DFT results

DFT-PBEsol run on InZr2C MAX phase (No. 194), neutral vacancy on the Zr sublattice, 32 atoms/cell finished: average outward displacement of the defect's nearest neighbors = 0.125 Å, maximum host-atom displacement = 0.126 Å
DFT-PBEsol run on GaSc4Y3N8 (No. 47), neutral vacancy on the Sc sublattice, 32 atoms/cell finished: average outward displacement of the defect's nearest neighbors = 0.207 Å, maximum host-atom displacement = 0.311 Å
DFT-PBE run on TiSiO4 (titanium orthosilicate) (No. 65), neutral antisite Si on the Ti sublattice, biaxially strained by -2% in the (001) plane (ordered-cell indices), supercell of 24 atoms finished: average outward displacement of the defect's nearest neighbors = -0.106 Å, maximum host-atom displacement = 0.137 Å
DFT (r2SCAN) run on ZnCdTe2 (No. 160), neutral vacancy on the Cd sublattice, 28 atoms/cell finished: average outward displacement of the defect's nearest neighbors = -0.276 Å, maximum host-atom displacement = 0.325 Å
DFT-PBEsol run on Se (elemental selenium) (No. 152), neutral vacancy, 27 atoms/cell finished: average outward displacement of the defect's nearest neighbors = -0.047 Å, maximum host-atom displacement = 0.174 Å
r2SCAN+D3(BJ) run on Mo2S2SeTe (No. 156), neutral vacancy on the Se sublattice, 24 atoms/cell finished: average outward displacement of the defect's nearest neighbors = -0.023 Å, maximum host-atom displacement = 0.037 Å
DFT (r2SCAN) run on SnAu2S3 (No. 9), neutral vacancy on the Au sublattice (site 2 of 2), 36 atoms/cell finished: average outward displacement of the defect's nearest neighbors = -0.716 Å, maximum host-atom displacement = 1.011 Å
rev-vdW-DF2 run on WTaSSe3 (No. 156), neutral antisite W on the Se sublattice (site 1 of 3), 24 atoms/cell finished: average outward displacement of the defect's nearest neighbors = -0.171 Å, maximum host-atom displacement = 0.183 Å
DFT-PBE run on SnSi7Ge8 (No. 1), neutral vacancy on the Si sublattice (site 5 of 7), 32 atoms/cell finished: average outward displacement of the defect's nearest neighbors = -0.209 Å, maximum host-atom displacement = 0.272 Å
DFT-PBEsol run on Ge9Si5 (No. 8), neutral antisite Ge on the Si sublattice (site 2 of 5), 42 atoms/cell finished: average outward displacement of the defect's nearest neighbors = 0.039 Å, maximum host-atom displacement = 0.041 Å
PBE+D3(BJ) run on Si2CGe (No. 160), neutral antisite Si on the C sublattice (next to 3 Ge and 1 Si), 32 atoms/cell finished: average outward displacement of the defect's nearest neighbors = 0.234 Å, maximum host-atom displacement = 0.434 Å
DFT-PBE run on Pd5PtSi3 (No. 38), neutral antisite Si on the Pt sublattice, 36 atoms/cell finished: average outward displacement of the defect's nearest neighbors = -0.008 Å, maximum host-atom displacement = 0.306 Å
DFT-PBEsol run on CuPt-ordered Ga2PAs (No. 160), neutral vacancy on the P sublattice, 28 atoms/cell finished: average outward displacement of the defect's nearest neighbors = -0.219 Å, maximum host-atom displacement = 0.725 Å
DFT-PBE run on GaInN2 (No. 156), neutral vacancy on the N sublattice (next to 1 Ga and 3 In), 36 atoms/cell finished: average outward displacement of the defect's nearest neighbors = -0.071 Å, maximum host-atom displacement = 0.179 Å
DFT-PBEsol run on rutile ruthenia, neutral vacancy on the Ru sublattice, +1% biaxial strain in the (001) plane, 24-atom supercell finished: average outward displacement of the defect's nearest neighbors = 0.197 Å, maximum host-atom displacement = 0.232 Å
DFT-PBEsol run on Mn2TeSe (No. 166), neutral vacancy on the Te sublattice, 28 atoms/cell finished: average outward displacement of the defect's nearest neighbors = 0.449 Å, maximum host-atom displacement = 0.487 Å
DFT-PBE run on fluorite-type cobalt disilicide, neutral antisite Co on the Si sublattice, 48 atoms/cell finished: average outward displacement of the defect's nearest neighbors = -0.003 Å, maximum host-atom displacement = 0.019 Å
rev-vdW-DF2 run on MoW3Se8 (No. 25), neutral antisite W on the Se sublattice (site 2 of 4), 24 atoms/cell finished: average outward displacement of the defect's nearest neighbors = -0.154 Å, maximum host-atom displacement = 0.160 Å
DFT-PBE run on defect chalcopyrite CdGa2Te4 (I-4), neutral Ga vacancy (site 2 of 2), 35-atom cell finished: average outward displacement of the defect's nearest neighbors = -0.554 Å, maximum host-atom displacement = 0.800 Å
DFT-PBEsol run on Pd (palladium) (No. 139), neutral vacancy, +1% biaxial strain in the (001) plane, 27-atom supercell finished: average outward displacement of the defect's nearest neighbors = -0.041 Å, maximum host-atom displacement = 0.044 Å
DFT-PBE run on ZrGa3 (C2/m), neutral Zr vacancy, 32-atom cell finished: average outward displacement of the defect's nearest neighbors = -0.087 Å, maximum host-atom displacement = 0.172 Å
DFT (r2SCAN) run on TaN (P63/mmc), neutral Ta vacancy, 36-atom cell finished: average outward displacement of the defect's nearest neighbors = 0.091 Å, maximum host-atom displacement = 0.111 Å
DFT-PBEsol run on GeSi5C6 (No. 156), neutral antisite C on the Ge sublattice, 48 atoms/cell finished: average outward displacement of the defect's nearest neighbors = -0.272 Å, maximum host-atom displacement = 0.310 Å
DFT-PBEsol run on IrRuW2O8 (No. 35), neutral vacancy on the O sublattice (site 1 of 4), 24 atoms/cell finished: average outward displacement of the defect's nearest neighbors = -0.271 Å, maximum host-atom displacement = 0.456 Å
DFT-PBE run on GaSc3C (No. 221), neutral vacancy on the Ga sublattice, 35 atoms/cell finished: average outward displacement of the defect's nearest neighbors = 0.085 Å, maximum host-atom displacement = 0.100 Å
DFT-PBE run on Ru2NbTi (No. 225), neutral vacancy on the Ti sublattice, 32 atoms/cell finished: average outward displacement of the defect's nearest neighbors = -0.002 Å, maximum host-atom displacement = 0.074 Å
DFT-PBEsol run on FeB-type titanium monosilicide, neutral vacancy on the Si sublattice, 32 atoms/cell finished: average outward displacement of the defect's nearest neighbors = -0.024 Å, maximum host-atom displacement = 0.130 Å
DFT-PBEsol run on IrO2 (P42/mnm), neutral Ir vacancy, 24-atom cell finished: average outward displacement of the defect's nearest neighbors = 0.096 Å, maximum host-atom displacement = 0.135 Å
DFT-PBE run on L12 NiPt3 (No. 221), neutral antisite Ni on the Pt sublattice, 32 atoms/cell finished: average outward displacement of the defect's nearest neighbors = -0.035 Å, maximum host-atom displacement = 0.045 Å
DFT-PBE run on rock-salt PbSe (Fm-3m), neutral Se vacancy, 32-atom cell finished: average outward displacement of the defect's nearest neighbors = -0.062 Å, maximum host-atom displacement = 0.062 Å
DFT-PBE run on CdZnSSe (P3m1), neutral Cd vacancy (next to 3 S and 1 Se), 32-atom cell finished: average outward displacement of the defect's nearest neighbors = -0.166 Å, maximum host-atom displacement = 0.230 Å
DFT-PBEsol run on ZnCuYP2 (No. 156), neutral vacancy on the P sublattice (next to 1 Cu and 3 Zn), 30 atoms/cell finished: average outward displacement of the defect's nearest neighbors = -0.235 Å, maximum host-atom displacement = 0.283 Å